Simulation summary

[r²SCAN+D3(BJ)] trigonal ordered Zr0.5Ti0.5As (space group P-3m1): density of states N(E) averaged over approximately E_F ± 0.2 eV = 0.668 states/eV per atom